Calculated properties

La4Ti3O12 (R-3) | r²SCAN | B0: 165 GPa
ScTiC2 (R-3m) | PBEsol | volume per atom: 11 Å³ per atom
AgAuBr2 (C2/m) | r²SCAN | mh* along the heaviest direction: 2.88 m_e | splitting between the top two valence bands at the VBM: 0.34 eV | smallest vertical gap to the next band up among states near the conduction band edge: 1.45 eV | minimum splitting between the top two valence bands near the VBM: 0.24 eV | avg. in-plane mh* from r2SCAN: 0.78 m_e
RhIrGa2 (Fm-3m) | PBEsol | room-temperature resistivity: 14 micro-ohm cm
LiHgB3O6 (C2/m) | HSE06 (remark: without LO-TO splitting) | top zone-centre optical mode: 1542 cm^-1
LuCuS2 (Pnma) | r²SCAN | calculated density: 6.38 g/cm³ | energy relative to competing phases: -16 meV per atom | atomisation energy per atom: 5.09 eV atom⁻¹
hafnium tin carbide MAX phase | r²SCAN+rVV10, from the optical spectrum | intraband plasma energy ħω_p: 5.29 eV
LiNbO3-type zinc metagermanate (R3c) | r²SCAN | κL anisotropy (max/min) at 300 K from the r²SCAN phonon BTE: 1.06 | minimum principal component of κph(300 K) from the BTE at the r²SCAN level: 10.24 W m-1 K-1 | r2SCAN BTE mode-averaged phonon linewidth normalized by frequency at 300 K: 2.2 % | largest principal value of the r2SCAN BTE lattice thermal conductivity tensor at 300 K: 10.90 W m-1 K-1 | Λ50 at 300 K (phonon BTE, r2SCAN): 60.3 nm | Tr(κL)/3 of the isotopically pure material at 300 K (BTE, r2SCAN functional): 10.65 W m-1 K-1
Pt8Si (I4/mmm) | r²SCAN | volume per atom: 15 Å³ per atom
Li2ZrIn (Fm-3m) | r²SCAN | magnetic moment: 0.0 μB per atom
palladium(II) oxychloride (I41/amd), (110) surface, alternative termination | r²SCAN (remark: may be polar) | surface formation energy: 1.0 J m⁻²
NbS2ICl (P-1) | DD-r²SCANH with spin-orbit coupling | theoretical bandgap: 2.7 eV
NiPb (P63/mmc) | r²SCAN | volume per atom: 19 Å³ per atom
α-boron trioxide (P3121) | r²SCAN | clamped-ion dielectric permittivity ε(∞): 2.69 | lowest optic-mode frequency ω_opt,min: 124 cm^-1 | highest Γ-point phonon frequency including LO–TO splitting: 1588 cm^-1 | width of the range with a negative dielectric constant within the 770–1250 cm⁻¹ window: 0 cm^-1
YRhO3 (Pnma) | r²SCAN | r2SCAN BTE coherent share of κ_lat at 300 K: 9 % | lattice thermal conductivity anisotropy κ_max/κ_min at 300 K (r2SCAN): 1.4 | lattice thermal conductivity along the least conductive direction at 300 K (r2SCAN): 4.26 W m-1 K-1 | mode-averaged phonon linewidth normalized by frequency at 300 K with the r2SCAN meta-GGA: 2.3 % | largest principal value of the r2SCAN BTE lattice thermal conductivity tensor at 300 K: 6.05 W m-1 K-1 | Λ50 at 300 K (phonon BTE, r2SCAN): 15.9 nm
Th6PtAu2 (P-62m) | r²SCAN | magnetic moment: 0.0 μB per atom
CuSi2P2 (P1) | r²SCAN | calculated density: 3.40 g/cm³ | atomisation energy per atom: 4.16 eV atom⁻¹ | density of states at the Fermi level: 0.072 per eV per atom
PbZnF6 (R-3) | r²SCAN+rVV10 | magnetic moment: 0.0 μB per atom
CsZnAs (C2/m) | an independent-particle absorption spectrum (r²SCAN+rVV10, shifted to HSE06's gap) | birefringence at a wavelength of 589 nm: 1.082 | refractive index at 589 nm: 3.06 | theoretical optical absorption edge minus bandgap: 0.20 eV
Pb3Ti2O7 (Imm2) | HSE06 | theoretical bandgap: 3.3 eV
LiPt (P-6m2) | PBEsol | electrical resistivity due to phonon scattering at 300 K along the least resistive direction: 3.39 micro-ohm cm | resistivity anisotropy ρ_max/ρ_min: 3.40 | ρ(300 K) for 8 nm × 8 nm wire: 7.8 micro-ohm cm
HgScSBr (Pmmn) | r²SCAN+D4 | formation enthalpy: -1.5 eV atom⁻¹
Rb2BeSe2 (Ibam) | r²SCAN+rVV10 (remark: without LO-TO splitting) | top zone-centre optical mode: 477 cm^-1
inverse perovskite Tb3InN | r²SCAN | calculated density: 8.96 g/cm³ | energy relative to competing phases: -110 meV per atom | density of states at the Fermi level: 0.36 per eV per atom